Simulation summary

Compound	Space group	Theory	Mean Zr-site bond distance (CN = 6) [Å]
monoclinic Ta2ZrCN2	Pm	DFT-PBE	2.282
ZrPtS2Se2	C2/m	PBE+D3(BJ)	2.599